With vdW-DF2, we obtain for the (010) surface of Ag5Cu (Amm2, orthorhombic) (t_film = 8.4 Å) a work function of 4.68 eV. With r2SCAN+rVV10, we obtain for Pb_Ga (next to 1 In, 2 S and 1 Se) in a sheet of In3Ga3SSe5 (sublattice concentration 1/9) a work function of 5.09 eV.